{"formula": "YAu2Ge2", "sg": "I4/mmm", "case": "at 3 GPa", "xc": "PET-OMat-S (machine-learned potential)", "lowest optical phonon at the zone centre (negative if imaginary) [cm⁻¹]": 21.23}
{"formula": "RbH2PO3S", "sg": "Cm, No. 8", "xc": "GGA-PBEsol", "lowest optical phonon at the zone centre (negative if imaginary) [cm⁻¹]": 72.88}